Simulation summary

* K4NaU3O12 in Im-3m: DFT (r2SCAN) mean Bader basin volume (K) 19.2 Å³, mean Bader basin volume (Na) 8.6 Å³, mean Bader basin volume (U) 14.1 Å³, mean Bader basin volume (O) 16.2 Å³
* ErScS3 in Pnma: DFT (r2SCAN) mean Bader basin volume (Er) 15.1 Å³, mean Bader basin volume (Sc) 9.8 Å³, mean Bader basin volume (S) 26.6 Å³
* Sr2BiNiO6 in P21/c: r2SCAN+U mean Bader basin volume (Sr) 15.8 Å³, mean Bader basin volume (Bi) 12.2 Å³, mean Bader basin volume (Ni) 7.8 Å³, mean Bader basin volume (O) 13.0 Å³
* Hf3IrZn2 in P-3m1: DFT (r2SCAN) mean Bader basin volume (Hf) 14.7 Å³, mean Bader basin volume (Ir) 26.5 Å³, mean Bader basin volume (Zn) 17.4 Å³
* Hf2MnAu in P4/mmm: DFT (r2SCAN) mean Bader basin volume (Hf) 15.9 Å³, mean Bader basin volume (Mn) 18.1 Å³, mean Bader basin volume (Au) 24.2 Å³
* CsPu3F9 in P-6m2: r2SCAN+U mean Bader basin volume (Cs) 43.2 Å³, mean Bader basin volume (Pu) 22.2 Å³, mean Bader basin volume (F) 18.3 Å³
* Y5Fe2 in C2/c: DFT (r2SCAN) mean Bader basin volume (Y) 22.6 Å³, mean Bader basin volume (Fe) 37.1 Å³
* Sr2Pt2Ge in Fdd2: DFT (r2SCAN) mean Bader basin volume (Sr) 19.2 Å³, mean Bader basin volume (Pt) 28.4 Å³, mean Bader basin volume (Ge) 23.2 Å³
* Nb2Si in P-62m: DFT (r2SCAN) mean Bader basin volume (Nb) 15.7 Å³, mean Bader basin volume (Si) 18.1 Å³
* La2PdCu3 in Fmmm: DFT (r2SCAN) mean Bader basin volume (La) 22.4 Å³, mean Bader basin volume (Pd) 24.6 Å³, mean Bader basin volume (Cu) 19.1 Å³
* Cs4PbCl6 in R-3c: r2SCAN+rVV10 mean Bader basin volume (Cs) 38.2 Å³, mean Bader basin volume (Pb) 23.3 Å³, mean Bader basin volume (Cl) 35.5 Å³
* Ti4Mo2Al3C3 in C2/c: DFT (r2SCAN) mean Bader basin volume (Ti) 9.8 Å³, mean Bader basin volume (Mo) 16.6 Å³, mean Bader basin volume (Al) 18.5 Å³, mean Bader basin volume (C) 11.2 Å³
* Mg2ZrIn4Sn in I4/mmm: DFT (r2SCAN) mean Bader basin volume (Mg) 7.7 Å³, mean Bader basin volume (Zr) 21.9 Å³, mean Bader basin volume (In) 29.6 Å³, mean Bader basin volume (Sn) 28.8 Å³
* Sr5Ca4 in I4/mmm: DFT (r2SCAN) mean Bader basin volume (Sr) 40.5 Å³, mean Bader basin volume (Ca) 62.6 Å³
* MgSi in P-1: DFT (r2SCAN) mean Bader basin volume (Mg) 6.8 Å³, mean Bader basin volume (Si) 30.8 Å³
* ordered Hf0.5Zr4.5Sn in P4/mmm: DFT (r2SCAN) mean Bader basin volume (Hf) 24.2 Å³, mean Bader basin volume (Zr) 20.6 Å³, mean Bader basin volume (Sn) 31.0 Å³